Task: estimate the r²SCAN+rVV10 result for rhombohedral TlCmTe2 in R-3m.
Answer: nearest neighbours (Cm–Te) 3.14 Å and nearest neighbours (Tl–Te) 3.44 Å

Q: What does r2SCAN give for monoclinic RbAu(N3)4 in C2/c?
A: The nearest neighbours (N–N) is 1.14 Å, the nearest neighbours (Au–N) is 2.04 Å and the nearest neighbours (Rb–N) is 3.06 Å.

Task: estimate the r²SCAN+rVV10 result for triclinic C10H13N3O6 in P1.
Answer: nearest neighbours (H–N) 1.02 Å, nearest neighbours (C–H) 1.07 Å, nearest neighbours (H–O) 1.08 Å, nearest neighbours (C–O) 1.23 Å and nearest neighbours (C–C) 1.34 Å

Q: What does r2SCAN give for tetragonal Cu2AsO4 in I41/amd?
A: The nearest neighbours (As–O) is 1.71 Å and the nearest neighbours (Cu–O) is 2.00 Å.

Q: What does r2SCAN give for monoclinic YPt2Ga3 in C2/m?
A: The nearest neighbours (Pt–Ga) is 2.45 Å, the nearest neighbours (Ga–Ga) is 2.51 Å, the nearest neighbours (Y–Pt) is 3.04 Å and the nearest neighbours (Y–Ga) is 3.09 Å.

Task: estimate the r2SCAN result for NbFe2B2 in I4/mmm.
Answer: nearest neighbours (B–B) 1.75 Å, nearest neighbours (Fe–B) 2.18 Å and nearest neighbours (Nb–B) 2.49 Å

Task: estimate the r²SCAN+rVV10 result for CsLiTe2 in I-42d.
Answer: nearest neighbours (Li–Te) 2.73 Å and nearest neighbours (Cs–Te) 3.81 Å

Task: estimate the r2SCAN result for orthorhombic GdCrB4 in Pbam.
Answer: nearest neighbours (B–B) 1.72 Å, nearest neighbours (Cr–B) 2.29 Å and nearest neighbours (Gd–B) 2.64 Å

Q: What does r²SCAN+rVV10 give for triclinic C12H14Br2N2PdS in P-1?
A: The nearest neighbours (H–C) is 1.08 Å, the nearest neighbours (N–C) is 1.35 Å, the nearest neighbours (C–C) is 1.36 Å, the nearest neighbours (C–S) is 1.79 Å, the nearest neighbours (Pd–C) is 1.96 Å and the nearest neighbours (Pd–Br) is 2.48 Å.

Task: estimate the r2SCAN result for rhombohedral Hf2Pd3Au3 in R32.
Answer: nearest neighbours (Pd–Au) 2.58 Å and nearest neighbours (Hf–Pd) 2.86 Å

Task: estimate the r2SCAN result for Li3NpSb2Se6 in C2/m.
Answer: nearest neighbours (Li–Se) 2.71 Å, nearest neighbours (Sb–Se) 2.88 Å and nearest neighbours (Np–Se) 2.94 Å

Q: What does r2SCAN give for orthorhombic Ce3AgS6 in Cmc21?
A: The nearest neighbours (Ag–S) is 2.50 Å and the nearest neighbours (Ce–S) is 2.73 Å.

Task: estimate the r²SCAN+rVV10 result for monoclinic Rb3Pm2TmTe6 in C2/m.
Answer: nearest neighbours (Tm–Te) 3.07 Å, nearest neighbours (Pm–Te) 3.16 Å and nearest neighbours (Rb–Te) 3.59 Å

Q: What does r2SCAN give for monoclinic Na3Ca2TaS6 in C2/m?
A: The nearest neighbours (Ta–S) is 2.47 Å, the nearest neighbours (Ca–S) is 2.79 Å and the nearest neighbours (Na–S) is 2.81 Å.

Task: estimate the r2SCAN result for Ag2InGa in R-3m.
Answer: nearest neighbours (Ag–Ga) 2.78 Å and nearest neighbours (Ag–In) 3.00 Å

Q: What does r2SCAN give for monoclinic PdAu2Sn6 in C2/m?
A: The nearest neighbours (Pd–Sn) is 2.72 Å and the nearest neighbours (Au–Sn) is 2.75 Å.